Q: What does r2SCAN meta-GGA give for a (11-23) slab of Hf3N (#167)?
A: The γ_surf is 2.07 J/m2.

Q: What does r2SCAN meta-GGA give for the (10-11) surface of Sr4HfO6 (R-3c)?
A: The γ_surf is 1.04 J/m2.

Task: estimate the r²SCAN+rVV10 result for a (100) slab of Cd2MgTe2S (#36).
Answer: γ_surf 0.37 J/m2

Task: estimate the r2SCAN meta-GGA result for a (31-3) slab of Tl2B2Se7 (#15).
Answer: γ_surf 0.16 J/m2

Q: What does r2SCAN meta-GGA give for a (213) slab of Sn8Zn7CaAs16 (#82)?
A: The γ_surf is 0.68 J/m2.

Task: estimate the r2SCAN meta-GGA result for a (001) slab of diruthenium phosphide (#62).
Answer: γ_surf 1.90 J/m2

Task: estimate the r²SCAN+rVV10 result for the (211) surface of MgGeSb2 (I-42d).
Answer: γ_surf 0.69 J/m2

Q: What does r2SCAN meta-GGA give for the (10-1) surface of In8Cr(PF6)7F6 (P1) (remark: perhaps lowered by a distortion)?
A: The γ_surf is 0.10 J/m2.

Q: What does r2SCAN meta-GGA give for a (010) slab of antimony tetroxide (#52)?
A: The γ_surf is 0.49 J/m2.

Task: estimate the r2SCAN meta-GGA result for a (106) slab of Au7Cu5 (#123).
Answer: γ_surf 1.08 J/m2

Task: estimate the r2SCAN meta-GGA result for a (001) slab of HgAg2GeTeS3 (#8).
Answer: γ_surf 0.28 J/m2

Task: estimate the r2SCAN meta-GGA result for a (120) slab of InNaS2 (#33).
Answer: γ_surf 0.51 J/m2